Calculated properties

| formula | space group | case | theory | remark | result |
|---|---|---|---|---|---|
| Rh3Ni | Pm-3m | - | DFT-PBEsol | - | DOS near EF (about ±0.2 eV) 1.436 states/eV per atom; spin polarization P close to the Fermi level -2.27 %; shear modulus (VRH average) 142.4 GPa; Hill-averaged Young's modulus 363.3 GPa; stiffness matrix element C11 405.7 GPa; stiffness matrix element C12 201.8 GPa |
| ordered CdS₀.₆Se₀.₄ | Immm, No. 71 | - | DFT-PBEsol | - | volume 20.6 Å3/atom |
| Ba₃LaO₄ (100) | I4/mmm, No. 139 | t_film = 10.7 Å | DFT-PBEsol | - | computed band gap 0.00 eV |
| PtGeTe (010) | Pca2₁, No. 29 | t_film = 12.6 Å | DFT-HSE06 | - | conduction band minimum below the vacuum level 4.99 eV |
| Ni6In2N | Fm-3m | (111) surface, 4.3 Å film | DFT-r2SCAN | - | workfunction 4.81 eV |
| CdZn₃S₂Se₂ | P4̄m2, No. 115 | Te on the S site, substitution level 1/8 | r²SCANh | - | computed widest band gap in the vicinity of the Fermi level 2.217 eV; computed HOMO-LUMO gap 2.217 eV |
| Ti₂Ru (001) | Cmcm, No. 63 | t_film = 11.0 Å | HISS | doubtful: it includes the strain energy of another functional's geometry | surface energy per unit area 2.67 J/m² |
| CrAl₈ | I4/mmm, No. 139 | - | PET-OMat-S (machine-learned potential) | - | volume 15.8 Å3/atom |
| WMo₃S₇Te | Pm, No. 6 | neutral vacancy on the S sublattice (site 7 of 7), 24 atoms/cell | HSE06+D3(BJ) | - | computed widest band gap in the vicinity of the Fermi level 0.452 eV; computed HOMO-LUMO gap 0.452 eV |
| Ra2AsI | R-3m | neutral I vacancy, 28-atom cell | B3LYP | - | computed HOMO-LUMO gap 0.868 eV; net μ_spin per cell 1 μ_B; largest local magnetic moment (spin contribution) 0.011 μ_B |
| Pd₅Al₃ | Pbam, No. 55 | Sn on the Pd site (next to 6 Al and 7 Pd), substitution level 1/20 | DFT-PBEsol | - | DOS near EF (about ±0.4 eV) 0.342 states/eV per atom |
| Fe₆BSi₂ | P31m, No. 157 | neutral vacancy on the Fe sublattice (13-fold site), supercell size: 27 atoms, reference: pure elements | MACE-MPA-0 (machine-learned potential) | - | defect formation enthalpy ΔHf 1.12 eV |